First-principles data

cubic cesium magnesium bromide (CsMgBr3) (Pm-3m), (210) slab by r²SCAN -> surface energy γ 0.20 J/m^2
orthorhombic aluminum molybdate by r²SCAN -> highest zone-centre vibrational wavenumber excluding the longitudinal-optical (LO) shift 1042 cm^-1, dominant Raman peak position (120–400 cm⁻¹ window) 380 cm^-1, scattering efficiency S of the strongest band at Raman shifts from 120 to 400 cm⁻¹ 31.8 10⁻⁹ per cm and steradian, integrated intensity of the strongest Raman peak between 120 and 400 cm⁻¹ relative to the whole spectrum 5 %, total Raman scattering efficiency in the 120–400 cm⁻¹ range (excluding LO modes) 242.2 10⁻⁹ per cm and steradian
rhombohedral CdIn2TiO6 (R3) by r²SCAN -> net spin moment 0.00 Bohr magnetons per atom
monoclinic Cs3TlSb2 (C2/m) by r²SCAN -> modulus of rigidity 4 GPa, tensile modulus 10 GPa